First-principles data

| Compound | Case | Theory | Remark | Result |
|---|---|---|---|---|
| SiH4 adsorbed on Mo(110) with an Br precoverage of 6.2 nm⁻² | supercell area of 1.12 nm² | RPBE//rev-vdW-DF2 | the same calculation in rev-vdW-DF2 missed its lab check on clean surfaces; an adsorbed state may be short-lived; it may split as it lands | E_ad (negative = bound) -0.36 eV; E_ads − E_ads(clean surface), positive if weaker 1.46 eV |
| AlCl3 adsorbed on α-cristobalite SiO2(101) with 4.9 F per nm² | coverage 0.61 per nm², intact | HSE06-D3//r2SCAN+rVV10 | not checked against measurements; counts from the monomer, though the vapour can be largely dimers | energy of adsorption, negative when adsorption is favorable -0.75 eV |
| bis(1,4-di-tert-butyl-1,4-diazabutadiene)cobalt adsorbed on hydroxylated α-Al2O3(0001), with 15.3 bridging OH per nm² | coverage 0.73 per nm², intact | HSE06-D3//r2SCAN+rVV10 | not checked against measurements | energy of adsorption, negative when adsorption is favorable -1.26 eV |
| HfCl4/Si(111):Cl, with each top-layer Si bonded to a single Cl | molecular adsorption, coverage 0.87 nm⁻² | rev-vdW-DF2//r2SCAN+rVV10 | not checked against measurements | energy of adsorption, negative when adsorption is favorable -0.30 eV |
| EtSH adsorbed on amorphous HfO2 with 6.7 F per nm² | molecular adsorption, coverage 0.84 nm⁻² | RPA+rSE@PBEsol//r2SCAN+rVV10 | not checked against measurements; one small patch, and a learned potential made the glass; the surface is metastable, as it has a lower form | energy of adsorption, negative when adsorption is favorable -1.13 eV |
| SiCl4 adsorbed on the clean adatom–rest-atom reconstructed Ge(111)-(2×2) surface | molecular adsorption, coverage 0.60 nm⁻² | rev-vdW-DF2//r2SCAN+rVV10 | the same calculation in r2SCAN+rVV10 missed its lab check; at best metastable, as a reacted form is lower in r2SCAN+rVV10 | energy of adsorption, negative when adsorption is favorable -0.44 eV |
| CH2 on the Ru(0001) surface covered by one monolayer of H occupying fcc threefold hollows | molecular adsorption, coverage 0.99 nm⁻² | vdW-DF2 | not checked against measurements; a bond of the surface opens | energy of adsorption, negative when adsorption is favorable -3.57 eV |
| SiHCl3 adsorbed on a freestanding MoS2 monolayer with one S vacancy per 16 top-layer S sites | molecular adsorption, coverage 0.72 nm⁻² | RPBE-D3//r2SCAN+rVV10 | not checked against measurements | energy of adsorption, negative when adsorption is favorable -0.46 eV |